PET-OMat-S+D3(BJ) (machine-learned potential) predicts that K2Li2SnTe4 (C222, No. 21) has an isotropic shear modulus μ (Hill approximation) of 5.99 GPa, an isotropic Young's modulus in the Voigt–Reuss–Hill (VRH) scheme of 15.71 GPa, a Hill-averaged Poisson ratio of 0.312, a vL (polycrystal) of 2.313 km s⁻¹, a transverse sound velocity vt of the polycrystalline aggregate of 1.208 km s⁻¹ and a Debye temperature from elastic constants of 126.2 K.
PET-OMAD-S (machine-learned potential) predicts that TaV3C2N2 (P3m1, No. 156) has an isotropic shear modulus μ (Hill approximation) of 204.7 GPa, an isotropic Young's modulus in the Voigt–Reuss–Hill (VRH) scheme of 502.6 GPa, a stiffness matrix element C11 of 523.6 GPa, a stiffness matrix element C12 of 128.8 GPa, a stiffness matrix element C13 of 211.6 GPa and a stiffness matrix element C33 of 656.4 GPa.
PET-MAD-S 1.6 (machine-learned potential) predicts that Pb3CdSTe3 (R3m, No. 160) has an isotropic shear modulus μ (Hill approximation) of 18.14 GPa, an isotropic Young's modulus in the Voigt–Reuss–Hill (VRH) scheme of 47.92 GPa, a stiffness matrix element C11 of 66.18 GPa, a stiffness matrix element C12 of 35.28 GPa, a stiffness matrix element C13 of 33.66 GPa and a stiffness matrix element C33 of 63.23 GPa.
PET-OMAD-S (machine-learned potential) gives Mg2Y3Al (P-3m1, No. 164) an isotropic shear modulus μ (Hill approximation) of 25.17 GPa, an isotropic Young's modulus in the Voigt–Reuss–Hill (VRH) scheme of 64.01 GPa, a stiffness matrix element C11 of 97.70 GPa, a stiffness matrix element C12 of 28.09 GPa, a stiffness matrix element C13 of 14.96 GPa and a stiffness matrix element C33 of 109.2 GPa.
PET-OMAD-S (machine-learned potential) gives MoAgGa2 (P4/mmm, No. 123) an isotropic shear modulus μ (Hill approximation) of 60.66 GPa, an isotropic Young's modulus in the Voigt–Reuss–Hill (VRH) scheme of 159.9 GPa, a stiffness matrix element C11 of 205.7 GPa, a stiffness matrix element C12 of 116.0 GPa, a stiffness matrix element C13 of 120.5 GPa and a stiffness matrix element C33 of 192.2 GPa.
rigid-ion Morse (force field) predicts that Mg2TiGeO6 (R3, No. 146) has an isotropic shear modulus μ (Hill approximation) of 84.62 GPa, an isotropic Young's modulus in the Voigt–Reuss–Hill (VRH) scheme of 218.7 GPa, a Γ-point frequency of the computational cell's topmost phonon branch of 830.8 cm^-1, a Hill-averaged Poisson ratio of 0.292, a vL (polycrystal) of 8.191 km s⁻¹ and a transverse sound velocity vt of the polycrystalline aggregate of 4.437 km s⁻¹.
PBEsol predicts that Al5PSb4 (R3m) has an isotropic shear modulus μ (Hill approximation) of 30.67 GPa, an isotropic Young's modulus in the Voigt–Reuss–Hill (VRH) scheme of 78.16 GPa, a stiffness matrix element C11 of 102.7 GPa, a stiffness matrix element C12 of 36.43 GPa and a stiffness matrix element C13 of 31.90 GPa.
MACE-MPA-0 (machine-learned potential) predicts that LiScIrSb (F-43m) has an isotropic shear modulus μ (Hill approximation) of 68.46 GPa, an isotropic Young's modulus in the Voigt–Reuss–Hill (VRH) scheme of 178.9 GPa, a stiffness matrix element C11 of 211.1 GPa, a stiffness matrix element C12 of 125.9 GPa, a stiffness matrix element C44 of 94.05 GPa and a Hill-averaged Poisson ratio of 0.307.
MACE-MPA-0 (machine-learned potential) predicts that Pd2CuSn4 (R-3m, No. 166) has an isotropic shear modulus μ (Hill approximation) of 17.24 GPa, an isotropic Young's modulus in the Voigt–Reuss–Hill (VRH) scheme of 47.87 GPa, a stiffness matrix element C11 of 88.78 GPa, a stiffness matrix element C12 of 64.83 GPa, a stiffness matrix element C13 of 58.16 GPa and a stiffness matrix element C33 of 104.1 GPa.
PET-OMAD-S (machine-learned potential) predicts that cadmium diarsenide (I4_122, No. 98) has an isotropic shear modulus μ (Hill approximation) of 18.68 GPa, an isotropic Young's modulus in the Voigt–Reuss–Hill (VRH) scheme of 48.70 GPa, a stiffness matrix element C11 of 46.79 GPa, a stiffness matrix element C12 of 33.80 GPa, a stiffness matrix element C13 of 35.68 GPa and a stiffness matrix element C33 of 80.60 GPa.
MACE-MPA-0 (machine-learned potential) predicts that TiTa2NbC4 (Pmm2, No. 25) has an isotropic shear modulus μ (Hill approximation) of 211.1 GPa, an isotropic Young's modulus in the Voigt–Reuss–Hill (VRH) scheme of 522.7 GPa, a Hill-averaged Poisson ratio of 0.238, a vL (polycrystal) of 7.682 km s⁻¹, a transverse sound velocity vt of the polycrystalline aggregate of 4.503 km s⁻¹ and a Debye temperature from elastic constants of 668.7 K.
PET-MAD-S 1.6 (machine-learned potential) predicts that Y2TeSeF2 (C2/m, No. 12) has an isotropic shear modulus μ (Hill approximation) of 30.11 GPa, an isotropic Young's modulus in the Voigt–Reuss–Hill (VRH) scheme of 78.51 GPa, a Γ-point frequency of the computational cell's topmost phonon branch of 430.0 cm^-1, a mixing enthalpy with respect to R-3m YSeF and R-3m YTeF of 3.627 meV per atom, a Hill-averaged Poisson ratio of 0.304 and a vL (polycrystal) of 4.559 km s⁻¹.
MACE-MPA-0 (machine-learned potential) predicts that VCuAl (P4/nmm, No. 129) has an isotropic shear modulus μ (Hill approximation) of 59.35 GPa, an isotropic Young's modulus in the Voigt–Reuss–Hill (VRH) scheme of 155.8 GPa, a stiffness matrix element C11 of 169.4 GPa, a stiffness matrix element C12 of 127.6 GPa, a stiffness matrix element C13 of 106.5 GPa and a stiffness matrix element C33 of 227.0 GPa.
PET-OMat-S (machine-learned potential) gives Ti3NiRh2 (P4/mmm, No. 123) an isotropic shear modulus μ (Hill approximation) of 44.19 GPa, an isotropic Young's modulus in the Voigt–Reuss–Hill (VRH) scheme of 122.2 GPa, a stiffness matrix element C11 of 234.9 GPa, a stiffness matrix element C12 of 132.6 GPa, a stiffness matrix element C13 of 156.2 GPa and a stiffness matrix element C33 of 209.2 GPa.
MACE-MPA-0 (machine-learned potential) predicts that TiTa4 (R-3m) has an isotropic shear modulus μ (Hill approximation) of 27.76 GPa, an isotropic Young's modulus in the Voigt–Reuss–Hill (VRH) scheme of 78.90 GPa, a stiffness matrix element C11 of 208.2 GPa, a stiffness matrix element C12 of 145.9 GPa, a stiffness matrix element C13 of 143.4 GPa and a stiffness matrix element C33 of 216.9 GPa.
PET-OMAD-S (machine-learned potential) gives Y2PtAg (Amm2, No. 38) an isotropic shear modulus μ (Hill approximation) of 26.44 GPa, an isotropic Young's modulus in the Voigt–Reuss–Hill (VRH) scheme of 71.97 GPa, a Hill-averaged Poisson ratio of 0.361, a vL (polycrystal) of 3.695 km s⁻¹, a transverse sound velocity vt of the polycrystalline aggregate of 1.723 km s⁻¹ and a Debye temperature from elastic constants of 204.9 K.
LDA predicts that In2Ga2Se2STe (Cm, No. 8) has an isotropic shear modulus μ (Hill approximation) of 17.12 GPa, an isotropic Young's modulus in the Voigt–Reuss–Hill (VRH) scheme of 43.26 GPa, a Γ-point frequency of the computational cell's topmost phonon branch of 299.6 cm^-1 and a Hill-averaged Poisson ratio of 0.264.
PBEsol predicts that Li3Zr3PdPt2Ga3 (Imm2, No. 44) has an isotropic shear modulus μ (Hill approximation) of 67.97 GPa, an isotropic Young's modulus in the Voigt–Reuss–Hill (VRH) scheme of 174.9 GPa, a Γ-point frequency of the computational cell's topmost phonon branch of 407.2 cm^-1, a mixing enthalpy with respect to F-43m LiZrPtGa and F-43m LiZrPdGa of 0.026 meV per atom, a Hill-averaged Poisson ratio of 0.287 and a vL (polycrystal) of 5.026 km s⁻¹.
PBEsol predicts that Cd2Hg2ZnSe5 (Cm, No. 8) has an isotropic shear modulus μ (Hill approximation) of 16.74 GPa, an isotropic Young's modulus in the Voigt–Reuss–Hill (VRH) scheme of 45.50 GPa, a Hill-averaged Poisson ratio of 0.359, a vL (polycrystal) of 3.383 km s⁻¹, a transverse sound velocity vt of the polycrystalline aggregate of 1.587 km s⁻¹ and a Debye temperature from elastic constants of 177.0 K.
PBEsol predicts that InGa3P3Sb (P3m1, No. 156) has an isotropic shear modulus μ (Hill approximation) of 35.87 GPa, an isotropic Young's modulus in the Voigt–Reuss–Hill (VRH) scheme of 91.30 GPa, a stiffness matrix element C11 of 116.0 GPa, a stiffness matrix element C12 of 48.51 GPa, a stiffness matrix element C13 of 32.00 GPa and a stiffness matrix element C33 of 146.4 GPa.
PET-OMat-S (machine-learned potential) gives Cd4Zn2Se5Te (P3m1, No. 156) an isotropic shear modulus μ (Hill approximation) of 16.18 GPa, an isotropic Young's modulus in the Voigt–Reuss–Hill (VRH) scheme of 43.26 GPa, a stiffness matrix element C11 of 63.60 GPa, a stiffness matrix element C12 of 33.78 GPa, a stiffness matrix element C13 of 30.87 GPa and a stiffness matrix element C33 of 81.95 GPa.
MACE-MPA-0 (machine-learned potential) predicts that TlAsSe2 (R3m, No. 160) has an isotropic shear modulus μ (Hill approximation) of 13.96 GPa, an isotropic Young's modulus in the Voigt–Reuss–Hill (VRH) scheme of 36.01 GPa, a stiffness matrix element C11 of 54.04 GPa, a stiffness matrix element C12 of 21.52 GPa, a stiffness matrix element C13 of 18.98 GPa and a stiffness matrix element C33 of 35.81 GPa.
MACE-MPA-0 (machine-learned potential) predicts that Nb2MoNi (P4/mmm) has an isotropic shear modulus μ (Hill approximation) of 51.47 GPa, an isotropic Young's modulus in the Voigt–Reuss–Hill (VRH) scheme of 141.5 GPa, a stiffness matrix element C11 of 283.7 GPa, a stiffness matrix element C12 of 150.1 GPa, a stiffness matrix element C13 of 140.1 GPa and a stiffness matrix element C33 of 260.3 GPa.
PET-OMAD-S (machine-learned potential) predicts that MgCdZnSe3 (P6_3mc, No. 186) has an isotropic shear modulus μ (Hill approximation) of 16.72 GPa, an isotropic Young's modulus in the Voigt–Reuss–Hill (VRH) scheme of 45.22 GPa, a stiffness matrix element C11 of 73.90 GPa, a stiffness matrix element C12 of 43.01 GPa, a stiffness matrix element C13 of 33.34 GPa and a stiffness matrix element C33 of 92.99 GPa.
SevenNet-l3i5 (machine-learned potential) predicts that YInTe2 (R-3m, No. 166) has an isotropic shear modulus μ (Hill approximation) of 12.70 GPa, an isotropic Young's modulus in the Voigt–Reuss–Hill (VRH) scheme of 32.73 GPa, a stiffness matrix element C11 of 46.37 GPa, a stiffness matrix element C12 of 13.47 GPa, a stiffness matrix element C13 of 18.02 GPa and a stiffness matrix element C33 of 40.46 GPa.
PET-MAD-S 1.6 (machine-learned potential) gives Nb4GaC2P (P-6m2, No. 187) an isotropic shear modulus μ (Hill approximation) of 107.7 GPa, an isotropic Young's modulus in the Voigt–Reuss–Hill (VRH) scheme of 271.6 GPa, a stiffness matrix element C11 of 307.2 GPa, a stiffness matrix element C12 of 114.4 GPa, a stiffness matrix element C13 of 139.8 GPa and a stiffness matrix element C33 of 299.4 GPa.
PBEsol gives NaPbH (P2_1/m, No. 11) an isotropic shear modulus μ (Hill approximation) of 7.96 GPa, an isotropic Young's modulus in the Voigt–Reuss–Hill (VRH) scheme of 20.63 GPa, a Hill-averaged Poisson ratio of 0.295, a vL (polycrystal) of 2.168 km s⁻¹, a transverse sound velocity vt of the polycrystalline aggregate of 1.168 km s⁻¹ and a Debye temperature from elastic constants of 138.7 K.
PBEsol predicts that KNaHfF6 (P312, No. 149) has an isotropic shear modulus μ (Hill approximation) of 10.39 GPa, an isotropic Young's modulus in the Voigt–Reuss–Hill (VRH) scheme of 26.82 GPa, a stiffness matrix element C11 of 44.54 GPa, a stiffness matrix element C12 of 22.59 GPa and a stiffness matrix element C13 of 13.74 GPa.
MACE-MPA-0 (machine-learned potential) predicts that ScNi2B2 (C2/c, No. 15) has an isotropic shear modulus μ (Hill approximation) of 71.81 GPa, an isotropic Young's modulus in the Voigt–Reuss–Hill (VRH) scheme of 187.2 GPa, a Hill-averaged Poisson ratio of 0.304, a vL (polycrystal) of 6.760 km s⁻¹, a transverse sound velocity vt of the polycrystalline aggregate of 3.589 km s⁻¹ and a Debye temperature from elastic constants of 537.6 K.
PBEsol predicts that Na3PS3 (R3m, No. 160) has an isotropic shear modulus μ (Hill approximation) of 8.56 GPa, an isotropic Young's modulus in the Voigt–Reuss–Hill (VRH) scheme of 22.85 GPa, a stiffness matrix element C11 of 32.16 GPa, a stiffness matrix element C12 of 8.39 GPa and a stiffness matrix element C13 of 22.36 GPa.
BLYP+U gives KTiF5 (Immm, No. 71) an isotropic shear modulus μ (Hill approximation) of 11.78 GPa, an isotropic Young's modulus in the Voigt–Reuss–Hill (VRH) scheme of 30.86 GPa, a Hill-averaged Poisson ratio of 0.310, a vL (polycrystal) of 4.381 km s⁻¹ and a transverse sound velocity vt of the polycrystalline aggregate of 2.299 km s⁻¹.
PET-OMAD-S (machine-learned potential) gives TaPt (P4/mmm, No. 123) an isotropic shear modulus μ (Hill approximation) of 120.8 GPa, an isotropic Young's modulus in the Voigt–Reuss–Hill (VRH) scheme of 309.5 GPa, a stiffness matrix element C11 of 428.7 GPa, a stiffness matrix element C12 of 97.62 GPa, a stiffness matrix element C13 of 166.3 GPa and a stiffness matrix element C33 of 409.7 GPa.